Simulation summary

Tm(SeO3)Cl (Pnma) / DFT-r2SCAN / root-mean-square displacement of chlorine atoms along a at 298 K 0.124 angstrom / b-axis RMS displacement of Cl at 298 K 0.173 angstrom / root-mean-square displacement of chlorine along the c axis at 298 K 0.115 angstrom / root-mean-square displacement of oxygen atoms along a at 298 K 0.131 angstrom / b-axis RMS displacement of O at 298 K 0.107 angstrom / root-mean-square displacement of oxygen along the c axis at 298 K 0.120 angstrom
α-calcium zinc phosphate / DFT-r2SCAN / root-mean-square displacement of phosphorus atoms along a at 298 K 0.076 angstrom / b-axis RMS displacement of P at 298 K 0.081 angstrom / root-mean-square displacement of phosphorus along the c axis at 298 K 0.078 angstrom / root-mean-square displacement of oxygen atoms along a at 298 K 0.103 angstrom / b-axis RMS displacement of O at 298 K 0.103 angstrom / root-mean-square displacement of oxygen along the c axis at 298 K 0.104 angstrom
LiCuF4 (P21/c) / DFT-r2SCAN / root-mean-square displacement of fluorine atoms along a at 298 K 0.126 angstrom / b-axis RMS displacement of F at 298 K 0.131 angstrom / root-mean-square displacement of fluorine along the c axis at 298 K 0.125 angstrom
La2Mo3O12 (lanthanum(III) molybdate) (C2/c) / DFT-r2SCAN / root-mean-square displacement of oxygen atoms along a at 298 K 0.116 angstrom / b-axis RMS displacement of O at 298 K 0.121 angstrom / root-mean-square displacement of oxygen along the c axis at 298 K 0.116 angstrom